When a F_{O}-Al_{Hf} pair in monoclinic hafnium oxide is calculated with r²SCAN, the lowest calculated energy vs. the NN pair (charge 0, separation 4.87 Å) is 0.41 eV and the lowest calculated energy vs. the NN pair (charge 0, separation 4.98 Å) is 0.45 eV.